Computed values

formula	system	method	remark	adsorption energy for molecular (undissociated) adsorption, negative if favourable [eV]
amorphous SiO$_{2}$ film surface with an areal OH density of 4.1/nm²	tricarbonyl(trimethylenemethane)ruthenium adsorbed on a full inhibitor layer of trimethoxy(propyl)silane (bound by Si(nPr)(OMe)3 + H* → SiC5H13O2* + CH4O; 2.8 per nm²), less one molecule per cell,, lateral cell area: 1.45 nm²	ωB97M-V//r2SCAN+rVV10	not checked against measurements; one patch of a glass that a learned potential made; the slab has a lower form	-0.88